Calculated properties

## α-alumina, molybdenum substituting for aluminum (Mo_Al), M_tot = 2 μ_B at q = +1, M_tot = 3 μ_B at q = 0
HSE results
mass-weighted structural difference ΔQ = (Σ m_i ΔR_i²)^½ between charge states +1 and 0: 0.90 amu^½ Å
maximum displacement of any atom between the q = +1 and q = 0 geometries: 0.08 angstrom

## m-hafnium oxide, defect pair of a missing hafnium atom and tungsten substituting for hafnium (v_Hf–W_Hf), M_tot = 0 μ_B at q = -2, M_tot = 1 μ_B at q = -3
HSE results
mass-weighted structural difference ΔQ = (Σ m_i ΔR_i²)^½ between charge states -2 and -3: 1.90 amu^½ Å
maximum displacement of any atom between the q = -2 and q = -3 geometries: 0.16 angstrom